Simulation summary

r2SCAN molecular dynamics gives a recoiling P atom in gallium phosphide (GaP) [No. 216] (struck atom bonded to 4 Ga, 20.6 eV transferred, single event, 144 atoms per cell, 0 K, initial momentum along [-0.2 -1 -0.57], 29° off the direction to a bonded atom, Ga lying 2.1 Å downrange at a lateral offset of 1.1 Å) (remark: may be off, as a trajectory didn't conserve energy well) a primary knock-on atom (PKA) kinetic energy E<sub>k</sub> at a simulation time of 4 fs of 18.99 eV, a primary knock-on atom (PKA) kinetic energy E<sub>k</sub> at a simulation time of 5.04 fs of 17.96 eV, a primary knock-on atom (PKA) kinetic energy E<sub>k</sub> at a simulation time of 8.38 fs of 12.99 eV, a primary knock-on atom (PKA) kinetic energy E<sub>k</sub> at a simulation time of 12.45 fs of 8.62 eV, a primary knock-on atom (PKA) kinetic energy E<sub>k</sub> at a simulation time of 17.02 fs of 9.38 eV and a primary knock-on atom (PKA) kinetic energy E<sub>k</sub> at a simulation time of 25.97 fs of 8.07 eV.
r2SCAN molecular dynamics predicts that a recoiling Sb atom in aluminum antimonide (AlSb) [No. 216] (struck atom bonded to 4 Al, 14.3 eV transferred, single event, 144 atoms per cell, 0 K, initial momentum along [1 0.08 0.09], 55° off the direction to a bonded atom, Al lying 4.9 Å downrange at a lateral offset of 1.6 Å) has a primary knock-on atom (PKA) kinetic energy E<sub>k</sub> at a simulation time of 79.24 fs of 4.52 eV, a primary knock-on atom (PKA) kinetic energy E<sub>k</sub> at a simulation time of 116.91 fs of 1.42 eV, a primary knock-on atom (PKA) kinetic energy E<sub>k</sub> at a simulation time of 170.47 fs of 0.35 eV, a primary knock-on atom (PKA) kinetic energy E<sub>k</sub> at a simulation time of 258.13 fs of 0.22 eV, a primary knock-on atom (PKA) kinetic energy E<sub>k</sub> at a simulation time of 384.74 fs of 0.24 eV and a primary knock-on atom (PKA) kinetic energy E<sub>k</sub> at a simulation time of 574.66 fs of 0.13 eV.